Computed values

the reaction SiH2Cl* → SiH2* + Cl* on Ni-terminated δ-Ni2Si(100) (axes b < a < c) by rev-vdW-DF2 → Si-Cl distance in the transition state (breaking bond) 2.62 Å, magnitude of the transition state's imaginary frequency (rigid slab) 91 cm-1, net Bader charge on the adsorbate in the transition state -0.02 e, zero-point correction to the forward barrier -0.01 eV
SiHCl<sub>3</sub>_ads → SiHCl<sub>2</sub>_ads + Cl_ads on silicon-terminated NiSi<sub>2</sub>(111) by rev-vdW-DF2 → Si-Cl distance in the transition state (breaking bond) 2.23 Å, magnitude of the transition state's imaginary frequency (rigid slab) 58 cm-1, net Bader charge on the adsorbate in the transition state -0.51 e, zero-point correction to the forward barrier -0.03 eV
surface reaction SiH<sub>3</sub>Cl(a) → SiH<sub>3</sub>(a) + Cl(a) on the Si termination of hexagonal MoSi<sub>2</sub>(10-11) by rev-vdW-DF2 (remark: the saddle is mainly another motion than the bond's breaking; further bonds break past the saddle) → Si-Cl distance in the transition state (breaking bond) 2.08 Å, magnitude of the transition state's imaginary frequency (rigid slab) 74 cm-1, net Bader charge on the adsorbate in the transition state -0.04 e, zero-point correction to the forward barrier -0.02 eV
the reaction SiCl(CH3)2* → Si(CH3)2* + Cl* on W(110) by rev-vdW-DF2 → Si-Cl distance in the transition state (breaking bond) 2.38 Å, magnitude of the transition state's imaginary frequency (rigid slab) 47 cm-1, net Bader charge on the adsorbate in the transition state -0.42 e, zero-point correction to the forward barrier -0.01 eV
surface reaction SiH<sub>2</sub>Cl<sub>2</sub>_ads → SiH<sub>2</sub>Cl_ads + Cl_ads on single-crystal Mo(321) by rev-vdW-DF2 (remark: it probably has a faster way to split; the saddle is mainly another motion than the bond's breaking; further bonds break past the saddle) → Si-Cl distance in the transition state (breaking bond) 2.14 Å, magnitude of the transition state's imaginary frequency (rigid slab) 145 cm-1, net Bader charge on the adsorbate in the transition state -0.25 e, zero-point correction to the forward barrier -0.06 eV
cyclo[C(CH<sub>2</sub>CH<sub>3</sub>)(SiCl<sub>3</sub>)CHCHCHCH]* → cyclo[C(CH<sub>2</sub>CH<sub>3</sub>)(SiCl<sub>2</sub>)CHCHCHCH]* + Cl* on Ru/Si-terminated CsCl-type RuSi(110) by rev-vdW-DF2 → Si-Cl distance in the transition state (breaking bond) 2.15 Å, magnitude of the transition state's imaginary frequency (rigid slab) 79 cm-1, net Bader charge on the adsorbate in the transition state -0.47 e, zero-point correction to the forward barrier 0.01 eV
the reaction SiH2Cl2* → SiH2Cl* + Cl* on Si-terminated TiSi(210) (axes b < c < a) by rev-vdW-DF2 (remark: it probably has a faster way to split) → Si-Cl distance in the transition state (breaking bond) 2.73 Å, magnitude of the transition state's imaginary frequency (rigid slab) 134 cm-1, net Bader charge on the adsorbate in the transition state -0.89 e, zero-point correction to the forward barrier -0.01 eV
SiHCl<sub>2</sub>(ads) → SiHCl(ads) + Cl(ads) on NiSi(111) with mixed Ni/Si termination by rev-vdW-DF2 → Si-Cl distance in the transition state (breaking bond) 2.90 Å, magnitude of the transition state's imaginary frequency (rigid slab) 88 cm-1, net Bader charge on the adsorbate in the transition state -0.37 e, zero-point correction to the forward barrier -0.03 eV
Cl transfer to the surface, SiCl<sub>3</sub>OC(CH<sub>3</sub>)(CHC(CH<sub>3</sub>)(O))* → SiCl<sub>2</sub>OC(CH<sub>3</sub>)(CHC(CH<sub>3</sub>)(O))* + Cl*, on Co/Si-terminated CoSi(100) by rev-vdW-DF2 → Si-Cl distance in the transition state (breaking bond) 2.18 Å, magnitude of the transition state's imaginary frequency (rigid slab) 144 cm-1, net Bader charge on the adsorbate in the transition state -0.89 e, zero-point correction to the forward barrier -0.01 eV
SiCl<sub>4</sub>(ads) → SiCl<sub>3</sub>(ads) + Cl(ads) on CoSi<sub>2</sub>(110) with mixed Co/Si termination by rev-vdW-DF2 (remark: the saddle is mainly another motion than the bond's breaking) → Si-Cl distance in the transition state (breaking bond) 2.06 Å, magnitude of the transition state's imaginary frequency (rigid slab) 98 cm-1, net Bader charge on the adsorbate in the transition state -0.22 e, zero-point correction to the forward barrier -0.02 eV
the reaction SiCl2CH3* → SiClCH3* + Cl* on Ni(111) by rev-vdW-DF2 → Si-Cl distance in the transition state (breaking bond) 2.44 Å, magnitude of the transition state's imaginary frequency (rigid slab) 41 cm-1, net Bader charge on the adsorbate in the transition state -0.09 e, zero-point correction to the forward barrier -0.02 eV
SiBr<sub>2</sub>Cl<sub>2</sub>* → SiBr<sub>2</sub>Cl* + Cl* on the Si-terminated tetragonal WSi<sub>2</sub>(112) surface by rev-vdW-DF2 (remark: a lower path, on which other bonds change too, may exist) → Si-Cl distance in the transition state (breaking bond) 2.62 Å, magnitude of the transition state's imaginary frequency (rigid slab) 118 cm-1, net Bader charge on the adsorbate in the transition state -0.62 e, zero-point correction to the forward barrier -0.05 eV